formula & symmetry & system & method & remark & result \\
\hline
Al3Ti & I4/mmm & free-standing 1.06 nm diameter [001] nanowire, D022 structure, 48 atoms per repeat, as Al36Ti12, 300 K, current along the wire & RPBE on rescaled r2SCAN geometries & not checked against measurements; partly reconstructed from the ideal cut; functionals differ widely on its moments & Sharvin conductance 3.45 G₀; G_ballistic/A 0.297 ×10¹⁵ S/m²; ballistic conductance per unit area normalised by its bulk value 0.607; σ/σ_bulk (same constant τ) 0.450; majority-spin fraction of the ballistic conductance 48 % \\
AlH(N(CH3)2)2 adsorbed on Al/Cu-terminated θ-CuAl2(101) & - & - & detailed balance with unit sticking on RPBE//rev-vdW-DF2 & the same calculation in rev-vdW-DF2 missed its lab check on binding energies & log10(k_des/s⁻¹) at 200 °C 11.2; log10(k_des/s⁻¹) at 300 °C 12.6; log10(k_des/s⁻¹) at 400 °C 13.5 \\
free-standing α-PbO₂-type (Pbcn) TiO₂(001) slab with 6 cation layers & - & indexed on a 4.5 × 5.5 × 4.9 Å cell, 2×1 cell, with 5 H2O taken up on each face per 50 Å² cell & r2SCAN+rVV10 & not checked against measurements & avg. bond length of surface O (CN = 2) 1.85 Å; mean Bader charge of 2-coordinate oxygen at the surface -1.11 e; avg. bond length of surface O (CN = 3) 1.98 Å; mean Bader charge of 3-coordinate oxygen at the surface -1.19 e; average bond length d_avg between surface OH and its 1 coordinating cation 1.96 Å; average Bader charge on surface OH species coordinated to 1 metal atom -0.62 e \\
Si₂CN₄ & Aea2 & P interstitial & DFT-r2SCAN & - & dNN(P–N) at q = +3 1.81 Å; dNN(P–N) at q = +2 1.82 Å; dNN(P–N) at q = +1 1.75 Å; dNN(P–C) at q = 0 1.75 Å; dNN(P–C) at q = -1 1.79 Å; dNN(P–C) at q = -2 1.85 Å \\